monoclinic CsCdAsSe3 in P2_1/c, As monovacancy (V_As) / r2SCAN+rVV10 with HSE06 band edges (remark: further charges may be stable) / 0–0 transition energy for electron capture starting from charge state +1 1.53 eV / lattice relaxation energy for electron capture by the +1 charge state 0.81 eV / peak emission energy Eem for electron capture at charge +1 (if radiative) 0.72 eV / emission FWHM at room temperature for electron capture in charge state +1 0.49 eV
type-I clathrate Ba4Cu3Ge20, (111) surface plane, top layer Ge, then 3 Ge and, on the other side, top layer Ge, then Ba and 3 Ge / r²SCAN / average surface energy 0.75 J m-2 / directionally averaged mean tensile surface stress f 0.2 N/m
orthorhombic BaZn2Si2O7 in Cmcm, neutral O monovacancy (V_O), site 16h at 0.13 0.31 0.54, O-rich / r²SCAN / defect formation enthalpy ΔHf 5.2 eV
CrTe2 in Cmce / r2SCAN+rVV10 / E_exfol 24.0 meV/Å^2 / exfoliation energy 101 meV/atom / exfoliation energy without layer relaxation 30.4 meV/Å^2 / exfoliation energy from a more stable stacking 25.3 meV/Å^2 / monolayer density of states at the Fermi level 0.39 per eV per atom
thortveitite-type manganese pyrophosphate in C2/m, (110) surface plane, top layer 2 O, then Mn / r2SCAN+U / lowest empty surface level below the bottom of the conduction band 0.38 eV / direction-averaged surface stress (tensile positive) 2.3 N/m
NiSi64 in P-43m, (100) surface, ending in 8 Si over NiSi8, from the bulk band edges / r²SCAN / E_vac − E_VBM 4.8 eV
tetragonal Zn2OS in I-42d, O monovacancy (V_O), in the growth that favours it most / r2SCAN with HSE06 band edges (remark: further charges may be stable) / defect formation energy ΔHD,q (q = +2, EF = EV) -1.61 eV / defect formation energy ΔHD,q (q = +1, EF = EV) 0.13 eV / defect formation energy ΔHD,q (q = 0, EF = EV) 1.16 eV
Hf2MnFe3 in R-3m, (01-12) surface, ending in MnFe over Hf / r²SCAN / electron work function 3.9 eV
monoclinic SrMgB2O5 in P2_1/c, Tb substituting for Sr (Tb_Sr) / HSE (remark: 4f levels left out) / trap level Et − Ev (+/−) 5.42 eV / trap depth Ec − Et (+/−) 1.20 eV
orthorhombic SrNiGe2 in Cmcm, (010) surface plane, top layer Ge, then Sr / r²SCAN / electron work function 3.8 eV
Zn2Ti3O8 in P4332, Al on Zn's site / r2SCAN with HSE06 band edges (remark: further charges may be stable) / photoluminescence linewidth at room temperature for recombination of a valence-band hole with the defect in charge state 0 0.61 eV
Sn5Te6 in R-3m, (10-11) surface, ending in Te over Te, Sn and Te / r2SCAN+rVV10 / electron work function 4.9 eV
quartz (silica) in P3_221, Mg–As defect pair (Mg_Si–As_Si) / r²SCAN (remark: the host may rearrange around As_Si–Mg_Si(+1); the host may rearrange around Mg_Si(0)) / binding energy of the complex for As_Si⁺ + Mg_Si⁰ -> (As_Si-Mg_Si)⁺ (positive = bound) 0.91 eV
wurtzite GaN in P63mc, In on Ga's site next to interstitial H / HSE / binding energy of the complex for In_Ga⁰ + H_i⁺ -> (In_Ga-H_i)⁺ (positive = bound) 0.15 eV / binding energy of the complex for In_Ga⁰ + H_i⁻ -> (In_Ga-H_i)⁻ (positive = bound) 0.16 eV
orthorhombic ZnSeO3 (zinc selenite) in Pnma, Co substituting for Zn (Co_Zn) / r2SCAN with HSE06 band edges / photoluminescence linewidth at room temperature for recombination of a valence-band hole with the defect in charge state -1 0.51 eV
MgAl2 in I41/amd, (001) surface, ending in MgAl over 2 Al / r²SCAN / electron work function 3.9 eV
BaRu2Ge2 in Fddd, dilute Ir solute / r²SCAN (remark: it replaces Ru) / enthalpy of solution at saturation -0.14 eV / ΔV -0.2 Å³ per solute atom
diamond cubic silicon, Cl–As defect pair (Cl_i–As_Si) / r²SCAN / binding energy of the complex for As_Si⁺ + Cl_i⁺ -> (As_Si-Cl_i)²⁺ (positive = bound) -0.31 eV
orthorhombic La3Rh4Ga2Si2 in Immm, (010) surface plane, top layer La3Rh4Ga2Si2, then La3Rh4Ga2Si2 / r²SCAN / electron work function 3.6 eV
rhombohedral HgInAsSe in R3m, La substituting for Hg (La_Hg) / HSE / trap level Et − Ev (+/0) 0.20 eV / donor ionization energy (+/0) 0.00 eV
tetragonal CsSbClF3 in I-42m, (100) surface plane, top layer a half layer of F, then a half layer of F and Sb2Cl / r²SCAN / surface formation energy 0.2 J m-2
polar orthorhombic hafnium oxide in Pca2_1, Mg–Mg defect pair (Mg_Hf–Mg_Hf) / r²SCAN (remark: Mg_Hf–Mg_Hf(-4) may not be converged) / metastable trap level Et − Ev (3−/4−) 1.09 eV
cubic yttrium oxide, N–Al defect pair (N_O–Al_Y) / r²SCAN / binding energy of the complex for Al_Y⁰ + N_O⁴⁺ -> (Al_Y-N_O)⁴⁺ (positive = bound) 2.01 eV / binding energy of the complex for Al_Y⁰ + N_O³⁺ -> (Al_Y-N_O)³⁺ (positive = bound) 2.08 eV / binding energy of the complex for Al_Y⁰ + N_O²⁺ -> (Al_Y-N_O)²⁺ (positive = bound) 1.63 eV / binding energy of the complex for Al_Y⁰ + N_O⁰ -> (Al_Y-N_O)⁰ (positive = bound) 0.62 eV / binding energy of the complex for Al_Y⁰ + N_O⁻ -> (Al_Y-N_O)⁻ (positive = bound) 0.27 eV
cubic ordered Ga0.75Al0.25Sb in P-43m, Ga monovacancy (V_Ga) / HSE / trap level Et − Ev (+/−) 0.20 eV / trap depth Ec − Et (+/−) 0.86 eV / trap level Et − Ev (−/2−) 0.38 eV / trap depth Ec − Et (−/2−) 0.69 eV / trap level Et − Ev (2−/3−) 0.53 eV / trap depth Ec − Et (2−/3−) 0.54 eV
AgIn0.65Ga0.35Te2 in I-42d, random-alloy phase / r2SCAN+rVV10 / mixing enthalpy 2.7 meV/atom / enthalpic interaction parameter 0.047 eV per shared site / ρ_calc 5.95 g/cm^3 / excess volume relative to Vegard's law 0.0 %
Sc2RuAl3 in P63/mmc, (10-11) surface, ending in Sc over Al / r²SCAN / electron work function 4.2 eV
ε-bismuth oxide, S substituting for O (S_O), site 8e at 0.13 0.06 0.83 / r2SCAN with HSE06 band edges / number of singly occupied orbitals in the +3 charge state 1 / number of singly occupied orbitals in the +2 charge state 0.00 / number of singly occupied orbitals in the 0 charge state 0.00 / number of singly occupied orbitals in the -2 charge state 0.00
triclinic Rb2Li2SiO4 in P-1, native O interstitial (O_i) / HSE (remark: further charges may be stable) / trap level Et − Ev (+/0) 0.46 eV / donor ionization energy (+/0) 5.26 eV / trap level Et − Ev (0/2−) 3.65 eV / trap depth Ec − Et (0/2−) 2.08 eV
RhSF in P3m1, O on F's site, in the growth that favours it most / r2SCAN+rVV10 with HSE06 band edges / formation energy (EF = Eg/2) 1.08 eV
Cu2CdGeTeSe3 in Cm, (001) surface, ending in half a plane of Cu over TeSe, from the bulk band edges / HSE / electron affinity (EA) 4.1 eV
orthorhombic Zr6Zn5Ga in Immm, (100) surface plane, top layer Zr6Zn5Ga, then Zr6Zn5Ga / r²SCAN / direction-averaged surface stress (tensile positive) 2.2 N/m
monoclinic Ni2FeSe6 in C2/m / r2SCAN+rVV10 / E_exfol 27.6 meV/Å^2 / exfoliation energy 100 meV/atom / monolayer density of states at the Fermi level 0.15 per eV per atom / valence–conduction band overlap in the monolayer 0.18 eV / work function of the layer 5.24 eV